{"compound": "SrNi2GaSi", "space_group": "P4/nmm", "method": "DFT-PBEsol", "ΔHf [eV/atom]": -0.51}
{"compound": "FePdNi2", "space_group": "P4/mmm", "method": "DFT-PBEsol", "density of states within about 0.4 eV of the Fermi energy [states/eV per atom]": 0.927, "spin polarisation near the Fermi level [%]": -60.42, "largest atomic spin magnetic moment [Bohr magnetons]": 2.992, "E_MAE (easy axis > 0) [meV/atom]": 0.022, "magnetocrystalline anisotropy constant K (K > 0 for an easy axis) [MJ/m³]": 0.302, "orbital moment m_orb of the most strongly magnetic element [Bohr magnetons]": 0.059}
{"compound": "Bi4TeSeS", "space_group": "R3m", "system": "1:1 superlattice", "method": "HISS+SOC", "calculated bandgap [eV]": 0.00}
{"compound": "Zr2CuAsP", "space_group": "P3m1", "system": "2:2 superlattice", "method": "DFT-r2SCAN", "density of states within about 0.4 eV of the Fermi energy [states/eV per atom]": 0.416}
{"compound": "MnCr", "space_group": "P4/mmm", "system": "3:3 superlattice", "method": "DFT-r2SCAN", "remark": "doubtful", "ρ_calc [g cm⁻³]": 6.365, "mean NN distance [Å]": 2.611, "cell parameter a [Å]": 3.004, "unit-cell parameter c [Å]": 9.277, "mean Cr–neighbor distance (8 nearest neighbors) [Å]": 2.597, "mean Mn–neighbor distance (8 nearest neighbors) [Å]": 2.659}
{"compound": "TaCu2Pd", "space_group": "Pmmn", "method": "DFT-PBEsol", "density of states within about 0.4 eV of the Fermi energy [states/eV per atom]": 0.482}
{"compound": "Co8FeAg", "space_group": "P2/m", "system": "1:1 superlattice", "method": "DFT-HSE06", "remark": "doubtful: it includes the strain energy of another functional's geometry", "ΔHf [eV/atom]": 0.03}
{"compound": "LuScMn2Ru2Si2Ge2", "space_group": "C222", "system": "1:1 superlattice", "method": "vdW-DF2", "total magnetic moment per atom [μ_B/atom]": 0.55}
{"compound": "Ag2ZnGeTe4", "space_group": "I-4", "method": "DFT-PBEsol", "mean atomic volume [Å^3/atom]": 29.6}
{"compound": "VPdIr4", "space_group": "C2/m", "method": "OFR2", "density of states within about 0.4 eV of the Fermi energy [states/eV per atom]": 1.047}
{"compound": "RbLaS2", "space_group": "R-3m", "method": "DFT-PBEsol", "electron band mass [m0]": 0.64}
{"compound": "CdHgSeS", "space_group": "R3m", "system": "1:1 superlattice", "method": "DFT-HSE06", "mean atomic volume [Å^3/atom]": 22.0}
{"compound": "Re2S2SeTe", "space_group": "P3m1", "method": "rev-vdW-DF2", "mean atomic volume [Å^3/atom]": 19.7}
{"compound": "B2 TaW", "method": "r²SCAN+SOC", "density of states within about 0.4 eV of the Fermi energy [states/eV per atom]": 0.747}
{"compound": "CoNiCuSn", "space_group": "Pm", "system": "2:2 superlattice", "method": "PET-OMat-S (machine-learned potential)", "ΔHf [eV/atom]": -0.01}
{"compound": "NbS2H", "system": "freestanding sheet, bilayer, one layer rotated by 180°, S directly above Nb", "method": "HSE03", "electron affinity (EA) [eV]": 4.17}